We ran BEEF-vdW on rescaled rev-vdW-DF2 geometries on outward diffusion of F at the Co/Si-terminated CoSi(100) surface (1.3 F atoms/nm², from its most stable site 2.15 to 4.3 Å deep to that up to 2.15 Å deep) (remark: not checked against measurements; the saddle leads to a state with a displaced host atom; not the effective barrier, as the route passes a lower minimum that would trap the atom) and found that its saddle-point energy relative to the initial site, ZPE not included is 0.04 eV.
We ran transition-state theory with Eckart tunneling on ωB97M-V//ωB97X-D3(BJ) on the gas-phase protolysis WCl4F2 + HF → WCl3F3 + HCl (remark: this method missed its lab check on rates) and found that its log10 of the bimolecular rate constant in cm³/(molecule·s) at 100 °C (high-pressure limit) is -21.9, its log10 of the bimolecular rate constant in cm³/(molecule·s) at 200 °C (high-pressure limit) is -20.0, its log10 of the bimolecular rate constant in cm³/(molecule·s) at 300 °C (high-pressure limit) is -18.8 and its log10 of the bimolecular rate constant in cm³/(molecule·s) at 400 °C (high-pressure limit) is -17.9.
When the gas-phase dissociative electron attachment e⁻ + Ru(allyl)Br(CO) → Ru(allyl)Br⁻ + CO is calculated with CCSD(T)//ωB97X-D3(BJ) (remark: not checked against measurements; some of this molecule's thresholds have a large triples correction), the thermochemical threshold at 0 K is 0.22 eV.
We ran RPBE//rev-vdW-DF2 on the reaction AlCl2I* → AlClI* + Cl* on Al/Cu-terminated η2-CuAl(001) (axes b < c < a) (remark: this method puts whole depositions too far uphill) and found that its reaction energy for separately adsorbed reactants and products is 0.13 eV.
When an O atom (bonded to 3 In and 1 Ga; 3.96 Å from the defect) at interstitial H (charge -1; as H on metal; nearest metals In at 1.8 Å, In at 1.9 Å, Zn at 2.7 Å, Zn at 3.4 Å and In at 3.4 Å) in a-InGaZnO (In:Ga:Zn = 5:1:3) is calculated with r²SCAN (remark: not checked against measurements; a learned potential made the glass; usually not the lowest form at this charge; includes a lasting rearrangement of the glass; without the cell's charged background, about 0.2 eV higher per unit of positive charge; with the core hole its sign may differ), the O 1s binding energy shift without final-state effects, relative to the O average in the defect-free film is -0.10 eV and the initial-state ΔBE(O 1s) vs. the same atom without the defect is 0.21 eV.
We ran rev-vdW-DF2 + harmonic transition-state theory on inward diffusion of Cl at the Ru(0001) surface (1.7 Cl atoms/nm², from its most stable site on the surface to that 2.15 to 4.3 Å deep) (remark: not checked against measurements; rough, as the saddle is mainly a motion of other atoms; the saddle leads to a state with a displaced host atom) and found that its decadic logarithm of the 200 °C rate coefficient in s⁻¹ is -85.2, its decadic logarithm of the 300 °C rate coefficient in s⁻¹ is -68.2 and its decadic logarithm of the 400 °C rate coefficient in s⁻¹ is -56.3.
When polar orthorhombic (Pca21) HfO2 with La on 6.25% of the cation sites and compensating vacancies on 1.56% of the O sites (clamped to the polar phase's (001) plane at +2% biaxial strain, in its own lowest orientation, one quasi-random Hf30La2O63 cell) is calculated with DFT-LDA (remark: not checked against measurements), the computed energy gap (counting any defect levels) is 3.52 eV.
We ran LAK on r2SCAN geometries on a Zn atom (neighbours O at 1.92, 1.92 and 1.94 Å; nearest metal Zn at 2.86 Å; 2.52 Å from the defect) at an O vacancy (charge +2; the missing O was bonded to 1 In and 3 Zn; nearest metals Zn at 2.0 Å, Zn at 2.1 Å, Zn at 2.5 Å, In at 2.8 Å and In at 2.9 Å) in amorphous oxide of In and Zn in the atomic ratio 1:2 (remark: such values missed their lab check; a learned potential made the glass; includes a lasting rearrangement of the glass) and found that its C_Q(⁶⁷Zn) is 47.6 MHz and its electric field gradient asymmetry parameter is 0.34.
When the reaction O-AlMe(OiPr)* + N2O → O-Al(OMe)(OiPr)* + N2 (oxidant's insertion; following O-H* + AlMe2(OiPr) → O-AlMe(OiPr)* + CH4; the grafted Al is bonded to one O and one OH of the surface) on α-cristobalite SiO2(101) with a single-silanol surface concentration of 4.9 × 10¹⁴ cm⁻² (1.63 nm² cell) is calculated with transition-state theory on HSE06-D3(BJ)//r2SCAN+rVV10 (remark: not checked against measurements), the log10 of the number of barrier crossings per second per free site from the gas at 1 Torr and 100 °C is -21.5, the log10 of the number of barrier crossings per second per free site from the gas at 1 Torr and 200 °C is -16.4, the log10 of the number of barrier crossings per second per free site from the gas at 1 Torr and 300 °C is -13.0, the log10 of the number of barrier crossings per second per free site from the gas at 1 Torr and 400 °C is -10.6, the log10 k for the surface reaction of the adsorbed reactant (k in s⁻¹, 100 °C) is -14.9 and the log10 k for the surface reaction of the adsorbed reactant (k in s⁻¹, 200 °C) is -9.1.
When the reaction Hf-O + NH3 → Hf-NH2 + H-O of one molecule with one Hf-O bond in amorphous La2Hf2O7 (at one 2.02 Å bond picked as typical, with the attacked Hf bonded to 6 O, and the leaving O to 2 Hf and 1 La at angles of 104° and 138° to the bond) is calculated with transition-state theory on r2SCAN+rVV10 (remark: not checked against measurements; a learned potential made the glass; other bonds change too; includes the molecule's move from another atom, where it may react more easily; the attacked bond doesn't fully break; no tunnelling or back reaction), the decadic logarithm of the kinetic prefactor in s⁻¹ with the zero-point vibrational term at 25 °C is 15.4, the decadic logarithm of the kinetic prefactor in s⁻¹ with the zero-point vibrational term at 400 °C is 14.1 and the decadic logarithm of the kinetic prefactor in s⁻¹ with the zero-point vibrational term at 900 °C is 13.8.
When a Ge-for-Zr substitution neighboring a Sc-for-Zr substitution in monoclinic ZrO2 [P21/c] (charge 0, spin 1/2, about C1 symmetry, nucleus: Zr with 7 O at 2.04 to 2.33 Å, 2.17 Å from the atom with the most spin) is calculated with HSE (remark: a lower, rearranged state exists; the isotropic part lacks core polarization), the Zr-91 spin-dipolar hyperfine constant A_dip (A∥ = A_iso + 2A_dip) is -0.74 MHz.
We ran r2SCAN+rVV10 on rev-vdW-DF2 geometries on an ordered monolayer of the phosphonic acid C6H2F5O3P (R-PO(OH)2 → RPO3H* + ½ H2, R = pentafluorophenyl) on bare Mo(110) (remark: this kind of calculation missed its lab check) and found that its surface coverage that minimizes the energy per molecule (out of 2.86, 3.58 and 4.09) is 4.09 molecules/nm².